First-principles data

Formula, Space group, Theory, Remark, Result
La2CoSnO6, #14, r²SCAN+U, -, highest magnetic moment on any atom 2.62 μ_B; net magnetization 0.00 T; energy gain of the FM state over the most stable alternative spin configuration -5 meV per magnetic atom
GaCr8Te16, #156, r²SCAN+rVV10, the magnetic order is undecided, highest magnetic moment on any atom 3.11 μ_B; net magnetization 0.00 T; absolute spin polarisation at the Fermi level 0.00 %; energy gain of the FM state over the most stable alternative spin configuration -4 meV per magnetic atom